bare CoSi2(111), ending in a Si-Co-Si trilayer, surface Co atom (bonded to 7 Si, and to Zr of the adsorbate; 0.4 Å below the adsorbate-free surface's top heavy atom) beside intact adsorbed ZrCl4, coverage 0.91 per nm²
functional: r2SCAN ΔSCF on r2SCAN+rVV10 geometries
remark: its lab check passed, but had no case like this; its calibration, in a metal, may not carry over; at best metastable, as a reacted form is lower
EB(Co 2p3/2) (EF = 0, calibrated to one experimental line): 778.71 eV

pristine cobalt (0001) substrate, surface Co atom (bonded to 9 Co, and to Cl and Mo of the adsorbate; 0.1 Å above the adsorbate-free surface's top heavy atom; one of 4 alike) beside intact adsorbed MoCl5, coverage 1.19 per nm²
functional: PBEsol ΔSCF on r2SCAN+rVV10 geometries
remark: its lab check passed, but had no case like this; its calibration, in a metal, may not carry over; at best metastable, as a reacted form is lower; about the mean of a spin-split line
EB(Co 2p3/2) (EF = 0, calibrated to one experimental line): 778.18 eV